Calculations on Ca5ZnPb3 in P6_3/mcm, No. 193 with HSE06 hybrid DFT yield an electronic density of states near the Fermi level (within about 0.4 eV) of 0.476 states/eV per atom.
With HSE06 hybrid DFT, we obtain for vanadium on the tungsten site in orthorhombic tungsten semicarbide (substituted fraction x = 1/16) an electronic density of states near the Fermi level (within about 0.4 eV) of 0.376 states/eV per atom.
With r2SCAN+SOC, we obtain for SrMg8Ir4 in I4/mmm an electronic density of states near the Fermi level (within about 0.4 eV) of 0.568 states/eV per atom.
Calculations on L10 AuCu in P4/mmm with HSE06 hybrid DFT yield an electronic density of states near the Fermi level (within about 0.4 eV) of 0.220 states/eV per atom.
With r2SCAN meta-GGA, we obtain for a neutral phosphorus vacancy defect (v_P) in Al5N4P in I-4m2, No. 119 (50-atom simulation cell) an electronic density of states near the Fermi level (within about 0.4 eV) of 0.121 states/eV per atom.
With OFR2, we obtain for a neutral zinc-on-magnesium antisite defect (Zn_Mg) in Mg2CoZn3 in R-3m, No. 166 (24-atom simulation cell) an electronic density of states near the Fermi level (within about 0.4 eV) of 0.464 states/eV per atom.
Calculations on neutral interstitial oxygen (O_i) in Mg3PtPd2Zn3 in P-62m, No. 189 (27-atom simulation cell) with MS2 yield an electronic density of states near the Fermi level (within about 0.4 eV) of 0.300 states/eV per atom.
Calculations on tantalum on the vanadium site (Ta_V) in MgV2Ga4 in I4/mmm, No. 139 (substituted fraction x = 1/8) with DFT (PBEsol) (remark: doubtful: the cells may be in different spin or electronic states, so their differences needn't come from the stated change) yield an electronic density of states near the Fermi level (within about 0.4 eV) of 0.484 states/eV per atom.
With mBEEF, we obtain for a neutral gold vacancy defect (v_Au) in Sc4AuAg2In in R-3m, No. 166 (32-atom simulation cell) an electronic density of states near the Fermi level (within about 0.4 eV) of 0.781 states/eV per atom.
With r2SCAN meta-GGA, we obtain for a neutral nitrogen vacancy defect (Va_N) (next to 4 Hf, 1 Ti and 1 V) in HfTi2VN4 in P4mm, No. 99 (32-atom simulation cell) an electronic density of states near the Fermi level (within about 0.4 eV) of 0.555 states/eV per atom.
Calculations on gallium on the silicon site (Ga_Si) (next to 4 C) in disilicon carbide in I-4m2, No. 119 (substituted fraction x = 1/20) with DFT (PBEsol) yield an electronic density of states near the Fermi level (within about 0.4 eV) of 0.191 states/eV per atom.
With HISS, we obtain for CuAuAg7 in P312, No. 149 an electronic density of states near the Fermi level (within about 0.4 eV) of 0.207 states/eV per atom.
Calculations on Ba6PdAg5 in C2/m, No. 12 with HSE06 hybrid DFT yield an electronic density of states near the Fermi level (within about 0.4 eV) of 0.718 states/eV per atom.
With vdW-DF-cx, we obtain for a neutral Mo vacancy (site 1 of 2) in TaWMo2S8 in Pm (24-atom cell) an electronic density of states near the Fermi level (within about 0.4 eV) of 0.435 states/eV per atom.
With MS-PBEl, we obtain for TiNiPdSiGe in Imm2, No. 44 an electronic density of states near the Fermi level (within about 0.4 eV) of 0.590 states/eV per atom.
With r2SCAN meta-GGA, we obtain for MnCo3Al2 in P4/mmm, No. 123 an electronic density of states near the Fermi level (within about 0.4 eV) of 0.562 states/eV per atom, a degree of spin polarisation around EF of 27.26 % and a largest atomic spin magnetic moment of 3.167 μB.
Calculations on tin on the aluminum site (Sn_Al) (site 2 of 7) in Hf5Al11 in P4mm, No. 99 (substituted fraction x = 1/22) with r2SCAN meta-GGA yield an electronic density of states near the Fermi level (within about 0.4 eV) of 0.348 states/eV per atom.
Calculations on La2TiIr4Ge3 in P-4m2, No. 115 with r2SCAN+SOC (remark: doubtful: the average over energy may be far from the value at the Fermi level itself, and can even change the other way) yield an electronic density of states near the Fermi level (within about 0.4 eV) of 0.606 states/eV per atom.
With HSE06 hybrid DFT, we obtain for Zr3GaSe in Cmcm, No. 63 an electronic density of states near the Fermi level (within about 0.4 eV) of 0.472 states/eV per atom.
With MN15-L, we obtain for Sc4GaN3 in P6_3/mmc, No. 194 an electronic density of states near the Fermi level (within about 0.4 eV) of 0.200 states/eV per atom.
With WC, we obtain for Hf3ZrPd2 in P4mm, No. 99 an electronic density of states near the Fermi level (within about 0.4 eV) of 0.688 states/eV per atom.
With HSE06 hybrid DFT, we obtain for LaRu4Cu3O12 in Im-3 an electronic density of states near the Fermi level (within about 0.4 eV) of 0.390 states/eV per atom.
With DFT (PBEsol), we obtain for a neutral Al vacancy in Zr3CoPtNiAl3 in P3 (27-atom cell) (remark: doubtful: the average over energy may be far from the value at the Fermi level itself, and can even change the other way) an electronic density of states near the Fermi level (within about 0.4 eV) of 0.574 states/eV per atom.
With DFT (PBEsol), we obtain for TiIn3Al4N8 in P3m1, No. 156 an electronic density of states near the Fermi level (within about 0.4 eV) of 0.154 states/eV per atom and an energy of mixing ΔE_mix (reference states: TiAlN2 and InAlN2, both in space group P3m1) of 13.81 meV atom⁻¹.